DFT results

## bare W(110) vs. amorphous Si<sub>3</sub>N<sub>4</sub> (4.3 nm⁻² NH<sub>2</sub>, 4.3 nm⁻² NH), initial uptake of Mo(CO)6 after the inhibitor butanal (100 Pa; a layer with a one-molecule gap in each cell wherever it stays), precursor at 10 Pa
transition-state theory on r2SCAN+rVV10 (no better than guessing on published processes) results
remark: this method missed its lab check on sticking probabilities; first steps on ideal surfaces, not a film's selectivity; one patch of a glass that a learned potential made; the slab has a lower form; this approach missed its lab check on selectivity; uptake on W(110) may be too high
log10(R_W(110)/R_Si<sub>3</sub>N<sub>4</sub>) for uptake at 150 °C: 11.8
log10(R_W(110)/R_Si<sub>3</sub>N<sub>4</sub>) for uptake at 250 °C: 10.3
log10(R_W(110)/R_Si<sub>3</sub>N<sub>4</sub>) for uptake at 350 °C: 9.3

## stack of ZrO<sub>2</sub> (monoclinic, (010) orientation) between TiN(001) electrodes with its oxygen content raised by 5.5 atoms/nm², Ti atom (bonded to 1 O at 1.98 Å and 5 N at 2.04 to 2.20 Å; 3.1 Å from the defect's centre; in the electrode's outer plane) at C on O's site (0.8 Å outside the electrode's outer plane) in a stack
DFT-r2SCAN results
remark: one small model of the interface; includes a wider rearrangement of the stack; atoms move off their sites
topological (Bader) charge of Ti in the ground state: 2.05 e

## isolated Tc⁰–In⁰ atom pair, lowest electronic state found, classical scattering by the repulsive part of the potential, by centre-of-mass energy
scalar-relativistic CCSD(T) results
remark: not checked against measurements
σ<sub>MT</sub>(E = 100 eV): 5.23 Å²
σ<sub>MT</sub>(E = 300 eV): 3.30 Å²
σ<sub>MT</sub>(E = 1000 eV): 1.86 Å²
σ<sub>MT</sub>(E = 3000 eV): 1.02 Å²

## H-covered TiN(100) surface with N/Ti termination (atomic H adlayer), 1.07 nm² cell
r2SCAN+rVV10//rev-vdW-DF2 results
remark: not checked against measurements; at best metastable in rev-vdW-DF2
average formation energy per adsorbate at a coverage of 13.0 nm⁻², relative to gas-phase H<sub>2</sub>: 0.34 eV
average formation energy per adsorbate at a coverage of 20.5 nm⁻², relative to gas-phase H<sub>2</sub>: 0.44 eV
average formation energy per adsorbate at a coverage of 22.4 nm⁻², relative to gas-phase H<sub>2</sub>: 0.44 eV

## the aqueous equilibrium [Zr(OH)4(H2O)2] + H3PO4 ⇌ [Zr(HPO4)(OH)2(H2O)3] + H2O, ligand, in any protonation state: phosphate
ωB97M-V/SMD//B3LYP-D4 with no outer waters results
remark: not checked against measurements, and ωB97M-V/SMD's mean absolute error on binding constants is 8.1 log units
log K at 25 °C: 10.8
standard reaction Gibbs energy at 25 °C: -61.5 kJ mol⁻¹

## splitting of adsorbed cyclo[CH(SiH<sub>3</sub>)CHCHCHCH] into surface-bound Cp and SiH<sub>3</sub> fragments on the PtSi(011) slab terminated by silicon (cell edges b < a < c)
rev-vdW-DF2 results
remark: not checked against measurements
reaction energy for separately adsorbed reactants and products: -0.09 eV

## amorphous Si<sub>3</sub>N<sub>4</sub> with 4.3×10¹⁴ cm⁻² NH<sub>2</sub> and 4.3×10¹⁴ cm⁻² NH, reaction Mo(PhEt)2 → Mo(PhEt)* + PhEt (Mo(PhEt)2 = bis(ethylbenzene)molybdenum) at a full inhibitor layer of butanal (bound by butanal → C4H8O*; 0.9 per nm²), 1.16 nm² cell, gas at 10 Pa
transition-state theory on optB88-vdW//r2SCAN+rVV10 results
remark: not checked against measurements; crowded by its periodic images; from a constrained structure, not a true saddle; its edge-sharing tetrahedra may be unusually reactive; one patch of a glass that a learned potential made; the slab has a lower form; with estimated vibrations
Arrhenius activation energy of the reaction from the adsorbed state at 250 °C: 1.46 eV
log10 of the surface reaction rate constant relative to the adsorbed state, k in s⁻¹, T = 250 °C: -2.9

## MoO<sub>2</sub>Cl<sub>2</sub> on Mo(321) with 10.8 preadsorbed H atoms per nm², 1.11 nm² cell
optB88-vdW//rev-vdW-DF2 results
remark: the same calculation in rev-vdW-DF2 missed its lab check on clean surfaces; a pose with a barely broken bond is lower; an adsorbed state may be short-lived; it may split as it lands
E<sub>ads</sub> (negative if bound): -4.28 eV
adsorption energy penalty vs. the clean surface (positive = weaker binding): 1.82 eV

## amorphous indium zinc oxide with an atomic In:Zn ratio of 1:3, O atom (bonded to 1 In and 3 Zn; 3.59 Å from the defect) at interstitial H (charge -1; as a hydroxyl; nearest metals Zn at 2.4 Å, Zn at 2.4 Å, In at 2.5 Å, In at 2.6 Å and Zn at 3.4 Å)
DFT-r2SCAN results
remark: not checked against measurements; a learned potential made the glass; it may ionize in a larger cell; metals trap two of the electrons, and in HSE06 such forms are almost never as stable as charge +1; without the cell's charged background, about 0.2 eV higher per unit of positive charge; with the core hole its sign may differ
initial-state ΔBE(O 1s) vs. the O mean in the defect-free film: 0.13 eV
initial-state O 1s core-level shift (CLS) from the same atom's binding energy in the pristine structure: -0.08 eV

## free-standing InSe monolayer with Na at the In site
rev-vdW-DF2 results
remark: the same atoms are lower as another defect; such values missed their lab check
(0/-1) thermodynamic transition level above the valence band edge: 1.18 eV
(0/-1) thermodynamic transition level below the conduction band edge: 0.28 eV
position of the 0/-1 defect transition level relative to E<sub>vac</sub>: -4.97 eV
(+2/0) thermodynamic transition level above the valence band edge: -0.29 eV
(+2/0) thermodynamic transition level below the conduction band edge: 1.75 eV
position of the +2/0 defect transition level relative to E<sub>vac</sub>: -6.45 eV

## amorphous In2O3, O atom (bonded to 4 In; 2.79 Å from the defect) at interstitial H (charge -1; as a hydroxyl; nearest metals In at 2.6 Å, In at 2.7 Å, In at 3.0 Å, In at 3.1 Å and In at 3.2 Å)
LAK on r2SCAN geometries results
remark: such values missed their lab check; a learned potential made the glass; it may ionize in a larger cell; metals trap two of the electrons, and in HSE06 such forms are almost never as stable as charge +1; includes a lasting rearrangement of the glass
C_Q (e²qQ/h) of ¹⁷O: 1.79 MHz

## trigonal Ta<sub>2</sub>C (space group P-3m1), Ru<sub>C</sub>
PBEsol on r2SCAN geometries results
remark: not checked against measurements
solution energy of Ru relative to bulk Ru and diamond: 7.06 eV

## gas-phase reaction GeH3Br → GeH2 + HBr
ωB97M-V results
magnitude of the imaginary frequency at the transition state: 789 cm^-1
transition-state Ge-H bond length (bond being broken): 1.716 Å
transition-state Ge-Br bond length (bond being broken): 2.723 Å
d<sub>TS</sub>(Br-H), forming bond: 1.662 Å

## Ru (space group P63/mmc), randomly placed interstitial C atoms, 12.0 per 100 lattice sites
DFT-PBEsol results
root-mean-square displacement of atoms from their ideal lattice positions: 0.12 Å
largest principal strain against the perfect crystal at equal volume (in any cell, uncertain by up to 2 points): 1.2 %
average interstitial–Ru coordination number: 6

## monoclinic ordered Hf<sub>0.5</sub>Zr<sub>0.5</sub>O<sub>2</sub> (space group Pc), N<sub>i</sub>, polar orthorhombic phase, Hf and Zr in alternate (001) planes, charge 0, at a 3-fold site of O, C1 symmetry, atom: the defect's N, with 1 O, 1 Hf and 2 Zr as neighbours
DFT-r2SCAN results
highest local vibrational mode (LVM) frequency with only this atom allowed to move: 921 cm^-1
second-highest vibrational wavenumber from the single-atom partial Hessian (all other atoms frozen): 614 cm^-1
Einstein wavenumber along the softest principal axis (all other atoms fixed): 340 cm^-1

## isolated Sc⁰–Hg⁰ atom pair, lowest electronic state found
scalar-relativistic r2SCAN results
highest occupied one-electron energy level at an internuclear separation of 2.2 Å: -3.43 eV
highest occupied one-electron energy level at an internuclear separation of 2.4 Å: -3.28 eV
highest occupied one-electron energy level at an internuclear separation of 2.6 Å: -3.12 eV
highest occupied one-electron energy level at an internuclear separation of 2.8 Å: -3.70 eV